Calculated properties

Formula & Space group & System & Functional & Result \\
\hline
ordered Ba$_{0.25}$Sr$_{0.75}$O & Pm$\bar{3}$m & - & optB88-vdW & calculated smallest direct gap 2.546 eV \\
In$_{4}$Al$_{3}$Sb$_{7}$ & R3m & R3m order with 29% unlike pairs & GGA-PBEsol & energy of formation -0.1 eV per atom \\
C$_{22}$H$_{12}$S$_{2}$ & P2$_{1}$ & - & rVV10 & shortest distance from H to its first shell of neighbours 1.090 Å; longest distance from H to its first shell of neighbours 1.092 Å \\
CuIn$_{2}$BiSe$_{2}$ & I$\bar{4}$m2 & - & r²SCAN & energy of formation -0.3 eV per atom \\